Computed values

| Formula | Symmetry | Functional | Remark | Result |
|---|---|---|---|---|
| Cs2H6Pt | Fm-3m, No. 225 | r2SCAN meta-GGA | - | phonon cutoff frequency 2127 cm-1; phonon band centre 762 cm-1; Debye temp. (from avg. phonon frequency) 1461 K; maximum phonon gap width Δω_max 818 cm-1; vibrational zero-point energy 141.7 meV/atom; specific heat capacity at constant volume cV (T = 298 K) 0.251 J g⁻¹ K⁻¹ |
| MoNTa | P4/nmm, No. 129 | r2SCAN meta-GGA | - | phonon cutoff frequency 604 cm-1; phonon band centre 305 cm-1; Debye temp. (from avg. phonon frequency) 584 K; maximum phonon gap width Δω_max 138 cm-1; vibrational zero-point energy 56.7 meV/atom; specific heat capacity at constant volume cV (T = 298 K) 0.209 J g⁻¹ K⁻¹ |
| half-Heusler GaPtTa | - | r2SCAN meta-GGA | - | phonon cutoff frequency 224 cm-1; highest Γ-point LO phonon wavenumber 222 cm-1; phonon band centre 159 cm-1; Debye temp. (from avg. phonon frequency) 305 K; maximum phonon gap width Δω_max 17 cm-1; vibrational zero-point energy 29.6 meV/atom |
| AgCuSb2Se4 | C2, No. 5 | r²SCAN+rVV10 | may be too low, without LO-TO splitting | phonon cutoff frequency 203 cm-1 |
| AlC3V4 MAX phase | - | r2SCAN meta-GGA | - | phonon cutoff frequency 753 cm-1; phonon band centre 420 cm-1; Debye temp. (from avg. phonon frequency) 806 K; maximum phonon gap width Δω_max 134 cm-1; vibrational zero-point energy 78.2 meV/atom; specific heat capacity at constant volume cV (T = 298 K) 0.530 J g⁻¹ K⁻¹ |
| AlPSe | C2/m, No. 12 | r²SCAN+rVV10 | - | phonon cutoff frequency 516 cm-1; phonon band centre 237 cm-1; Debye temp. (from avg. phonon frequency) 455 K; maximum phonon gap width Δω_max 18 cm-1; vibrational zero-point energy 44.1 meV/atom; specific heat capacity at constant volume cV (T = 298 K) 0.479 J g⁻¹ K⁻¹ |
| AgO8P2Rh | P-1, No. 2 | r2SCAN meta-GGA | may be too low, without LO-TO splitting | phonon cutoff frequency 1103 cm-1 |
| CoGa5U | P4/mmm, No. 123 | r2SCAN meta-GGA | - | phonon cutoff frequency 259 cm-1; phonon band centre 154 cm-1; Debye temp. (from avg. phonon frequency) 295 K; maximum phonon gap width Δω_max 0 cm-1; vibrational zero-point energy 28.6 meV/atom; specific heat capacity at constant volume cV (T = 298 K) 0.257 J g⁻¹ K⁻¹ |
| KPrS2 | R-3m | r²SCAN+rVV10 | - | phonon cutoff frequency 295 cm-1; highest Γ-point LO phonon wavenumber 295 cm-1; phonon band centre 164 cm-1; Debye temp. (from avg. phonon frequency) 314 K; maximum phonon gap width Δω_max 0 cm-1; vibrational zero-point energy 30.5 meV/atom |
| Cu3SSe2TaTe | Cm, No. 8 | r2SCAN meta-GGA | - | phonon cutoff frequency 410 cm-1; highest Γ-point LO phonon wavenumber 410 cm-1; phonon band centre 159 cm-1; Debye temp. (from avg. phonon frequency) 305 K; maximum phonon gap width Δω_max 116 cm-1; vibrational zero-point energy 29.6 meV/atom |
| CrF3 | R-3c, No. 167 | r²SCAN+U | - | phonon cutoff frequency 701 cm-1; highest Γ-point LO phonon wavenumber 701 cm-1; phonon band centre 337 cm-1; Debye temp. (from avg. phonon frequency) 647 K; maximum phonon gap width Δω_max 66 cm-1; vibrational zero-point energy 62.7 meV/atom |
| MgO8Si2Sr3 | C2/c, No. 15 | r2SCAN meta-GGA | - | phonon cutoff frequency 1073 cm-1; phonon band centre 395 cm-1; Debye temp. (from avg. phonon frequency) 758 K; maximum phonon gap width Δω_max 289 cm-1; vibrational zero-point energy 73.5 meV/atom; specific heat capacity at constant volume cV (T = 298 K) 0.542 J g⁻¹ K⁻¹ |